m-hafnium oxide, pair made of In replacing Hf and S replacing O, charge 0, spin 1/2, on the O site with 3 Hf at a mean 2.08 Å, about C1 symmetry, nucleus: Hf with 7 O at 2.07 to 2.24 Å and 1 S at 2.82 Å, 2.82 Å from the atom with the most spin
functional: PBEsol on HSE06 geometries
remark: this charge is never the stable one; the isotropic part lacks core polarization
isotropic hyperfine coupling constant of ¹⁷⁷Hf: -10.2 MHz
axial part (A∥ − A_iso)/2 of the ¹⁷⁷Hf hyperfine tensor: 0.26 MHz